Simulation summary

crystal; system; theory; remark; calculated HOMO–LUMO gap of the thin slab at the TS (including surface states) [eV]; calculated final-state band gap Eg of the thin slab (with surface states, without any gas-phase product) [eV]; slab HOMO energy vs. vacuum after reaction (any gas-phase product removed) [eV]; lowest unoccupied energy level of the product slab with respect to vacuum, without any gaseous by-product [eV]
(101) surface of α-cristobalite SiO2 with 4.9 Q³ silanols per nm²; "reaction Ta-O-H* + GaMe3 → Ta-O-GaMe2* + CH4 (next cycle's ligand exchange; following O-H* + TaCl5 → O-TaCl4* + HCl and then O-TaCl4* + H2O → O-TaCl3(OH)* + HCl and then O-TaCl3(OH)* + H2O → O-TaCl2(OH)2* + HCl and then O-TaCl2(OH)2* + H2O → O-TaCl(OH)3* + HCl and then O-TaCl(OH)3* + H2O → O-Ta(OH)4* + HCl; the grafted Ta is bonded to one O and one OH of the surface), periodic cell with a 1.63 nm² cross section"; HSE06-D3(BJ)//r2SCAN+rVV10; other bonds change too; 5.35; 5.21; -6.85; -1.64